Computed values

With PET-OMat-S+D3(BJ) (machine-learned potential), we obtain for 3R-AgAlO2 (strained +4.5% in shear between [0001] and [11-20]) a ΔE vs. the undeformed cell of 1.346 meV/atom and a σ_shear of 0.921 GPa.
Calculations on Ag7Si (space group Fm-3m, cubic) with PBEsol yield a bulk modulus K of 120 GPa.
With r2SCAN, we obtain for B2CaHfO6 (space group R-3c, rhombohedral) a CBM effective mass of 1.67 m0.
With r2SCAN, we obtain for B6PSb5 (space group P31m, trigonal) (remark: doubtful) an average high-frequency dielectric constant of 10.55 and a polarization-averaged long-wavelength refractive index of 3.248.
Calculations on AgAuBa2O4 (space group C2/m, monoclinic) (strained +2.25% in shear between [100] and [001]) with r2SCAN yield a frequency of the lowest Γ-point optical mode (negative values denote imaginary frequencies) of 41.37 cm^-1.
With PBEsol+DMFT, we obtain for NbFePtPd (space group I-4m2) (on the lattice of VFePtPd) a maximum long-time d-shell magnetic moment in the paramagnetic phase of 1.665 μ_B, a max. instantaneous d moment of 2.273 μ_B and a mass enhancement m*/m of 2.858.
Calculations on GeTe (space group Cmcm, orthorhombic) with vdW-DF-C09 (remark: doubtful: it relaxed to a cell whose proportions differ from the given one's by over 8%) yield an electronic density of states near the Fermi level (within about 0.2 eV) of 0.238 states/eV per atom and an average vF of 5.131 10⁵ m/s.
With HSE06, we obtain for AsIn5N2P2 (space group R3m, rhombohedral) an atomic volume of 21.8 A^3/atom.
With vdW-DF-C09, we obtain for ordered Mg0.25Zn0.25Cd0.5S0.75Se0.25 (space group Cm, monoclinic) a directional harmonic mean hole mass ⟨1/mh*⟩⁻¹ of 0.352 m0 and an energy relative to the composition-weighted average of MgCd3S3Se and MgZn3S3Se in their Cm forms of 0.934 meV/atom.
With PET-MAD-S 1.6 (machine-learned potential), we obtain for Ag2SrZn2 (space group I4/mmm, tetragonal) a C44 of 21.80 GPa, a νH of 0.360, a longitudinal sound velocity vl (polycrystalline) of 3.324 km/s, a polycrystalline shear wave velocity of 1.556 km/s and a Debye temperature (elastic) of 187.3 K.
With r2SCAN, we obtain for ordered In0.25Ga0.5Al0.25As (space group R3m, rhombohedral) (using the InGa2AlP4 cell parameters) (remark: doubtful) an average high-frequency dielectric constant of 9.843 and a polarization-averaged long-wavelength refractive index of 3.137.
With PET-OMAD-S (machine-learned potential), we obtain for Al5Ta3 (space group Cmmm, orthorhombic) (remark: without LO-TO splitting) a highest-frequency Γ mode without LO–TO splitting of 335 cm^-1.